DFT results

r2SCAN+U predicts that KSrTiOsO6 (P4mm) has a theoretical lowest direct bandgap of 0.96 eV.
r2SCAN+U predicts that lanthanum iron oxide (LaFeO4) (I4_1/amd) (remark: the magnetic order is undecided) has a highest magnetic moment on any atom of 2.38 μ_B, a spontaneous magnetization of 0.39 T and a magnetic energy difference ΔE = E_other − EFM (lowest-energy other order) of 0.0 meV per magnetic atom.
r2SCAN meta-GGA gives Li2Y2Co15 (P1) an E_form of -0.02 eV per atom.
r2SCAN meta-GGA gives aluminum boride (AlB2) (P6/mmm) a calculated density of 3.18 g/cm3, a decomposition energy ΔEd (compound minus competing phases) of 18 meV/atom, a cohesive energy Ec of 5.37 eV per atom and a density of states at the Fermi level of 0.12 per eV per atom. As measured, AlB2 (P6/mmm) has a density of 3.19 g/cm³ (hexagonal, X-ray).
r2SCAN meta-GGA gives CaCuN (Pmmm) a net magnetization of 0.00 μB/atom.
r2SCAN+U predicts that cesium lead iron oxide (CsPb2FeO6) (Pm) has a highest magnetic moment on any atom of 4.00 μ_B, a spontaneous magnetization of 0.00 T and a magnetic energy difference ΔE = E_other − EFM (lowest-energy other order) of -4 meV per magnetic atom.
r2SCAN meta-GGA gives MnFeAlO4 (Imma) an E_form of -2.35 eV per atom.
r2SCAN meta-GGA gives magnesium nickel oxide (MgNi3O6) (R3) a net magnetization of 0.20 μB/atom.
r2SCAN meta-GGA predicts that magnesium osmium fluoride (MgOsF6) (R-3) has a highest magnetic moment on any atom of 1.03 μ_B, a spontaneous magnetization of 0.23 T and a magnetic energy difference ΔE = E_other − EFM (lowest-energy other order) of 0.0 meV per magnetic atom.
r2SCAN+rVV10 predicts that Si2Te3 (P-31m) has a theoretical band gap Eg of 1.67 eV. Measurements on Si2Te3 (hexagonal, P-31c) find a band gap of 1.89 eV.
r2SCAN meta-GGA gives TiRuTe (F-43m) an E_form of -0.69 eV per atom.
HSE06 hybrid DFT predicts that LiCaBi intermetallic (P-62m) has a theoretical band gap Eg of 1.19 eV.